Calculated properties

formula	space group	theory	bulk modulus [GPa]
AlAsGa4P4	Cm, monoclinic	PET-OMat-S+D3(BJ) (machine-learned potential)	80
SrSnPb2	P4/mmm	MACE-MPA-0 (machine-learned potential)	33
Tl2ZnI3Cl	P21	AM05	12
Sb4SeTe5	C2/m, monoclinic	LDA	44
Br2CsI2K2Rb	I-4m2, tetragonal	PBE	10
PtNi2Cu2Al5	P3m1	SevenNet-l3i5 (machine-learned potential)	135
BiSb3Se2Te4	Pm, monoclinic	PET-OMat-S+D3(BJ) (machine-learned potential)	25
BaBrPYb	R3m, rhombohedral	PBE	31
NbTa	Pm-3m, cubic	PBEsol	194
ScInGa2Al4P8	Pm	PET-OMat-S+D3(BJ) (machine-learned potential)	79
CdMgSe4Zn2	P-42m, tetragonal	PET-OMat-S (machine-learned potential)	50
Hf4S16Ti3Zr	P-3m1, trigonal	MACE-MPA-0+D3(BJ) (machine-learned potential)	40
NOTiZr	R3m, rhombohedral	SevenNet-0 (machine-learned potential)	213
L12 CuPd3	-	MEAM (force field)	185
Al5Ni	P2/m, monoclinic	PET-OMat-S (machine-learned potential)	98
Cd2MgTe4Zn	I-4, tetragonal	LDA	47